Calculated properties

orthorhombic GaAl2BAs4 (Imm2) / DFT-PBEsol / formation energy from the elements 0.1 eV atom⁻¹
triclinic C12H10CuN12 (P-1), (001) in-plane biaxial strain of -0.75% / HSE06+D3(BJ) / hole conductivity effective mass (directional harmonic mean) 3.296 m_0 / largest single-site spin moment (m_max) 0.748 μ_B
cubic Li4HF3 (Pm-3m) / PET-MAD-S 1.6 (machine-learned potential) / formation energy from the elements -2.5 eV atom⁻¹
Rb3Cs3Cd6AsP5 (P31m) / r²SCAN+D4 (remark: doubtful: it includes the strain energy of another functional's geometry) / formation energy from the elements -0.4 eV atom⁻¹
trigonal ordered In0.5Ga0.5P (P3m1), (0001) in-plane biaxial strain of -3% / DFT-PBEsol / average volume per atom 22 Å³/atom
orthorhombic CoNi3Al4 (Pmmm), (100) in-plane biaxial strain of +2% / DFT-r2SCAN / electronic density of states near the Fermi level (within about 0.2 eV) 0.435 states/eV per atom / ⟨σ∥⟩ (tension positive) 5.238 GPa
trigonal FeCoZn (P3m1) / PBEsol+DMFT / largest persistent d-electron local moment in the paramagnet 2.313 μ_B / largest instantaneous d-shell magnetic moment 2.594 μ_B
rhombohedral Sc2Fe3Ir (R-3m), ↑↑↓ / DFT-r2SCAN (remark: doubtful) / relative energy ΔE (FM start = 0) 278.4 meV per Fe atom
tetragonal YRuPO (P4/nmm), (001) in-plane biaxial strain of +1% / DFT-r2SCAN / electronic density of states near the Fermi level (within about 0.2 eV) 0.289 states/eV per atom / total energy per atom referenced to zero strain 2.854 meV per atom / ⟨σ∥⟩ (tension positive) 2.759 GPa
Sc5SeP4 (R-3m) / DFT-PBEsol (remark: without LO-TO splitting) / maximum zone-center phonon frequency (no LO-TO splitting) 350 cm-1
orthorhombic Ba5SrTi4O14 (Amm2), under 3 GPa / r²SCAN-L (remark: doubtful) / hole conductivity effective mass (directional harmonic mean) 1.462 m_0
LiAlTiSe4 (I-4) / SevenNet-l3i5+D3(BJ) (machine-learned potential) (remark: without LO-TO splitting) / maximum zone-center phonon frequency (no LO-TO splitting) 359 cm-1
vacancy-ordered double perovskite Cs2PtCl6 (Fm-3m), +1.6% uniaxial strain along [110], other dimensions held / PET-MAD-S 1.6 (machine-learned potential) / total energy per atom referenced to zero strain 0.453 meV per atom / uniaxial stress (tension positive) 0.298 GPa
rhombohedral Ti2Co3Ir (R-3m), +1.12% [11-20]/[0001] shear strain / PET-OMAD-S (machine-learned potential) / total energy per atom referenced to zero strain 0.600 meV per atom / shear component of the stress tensor 1.342 GPa
Mn4FeNi3 (Pmmm) / BEEF-vdW / magnetization M 2.1 μ_B/atom
PtF4 (I41md), +1.5% uniaxial strain along [110] / DFT-r2SCAN (remark: doubtful: the cells may differ in a second way, such as a distortion that only some of them made, so their differences needn't come from the stated change) / average electron effective mass 4.94 m_0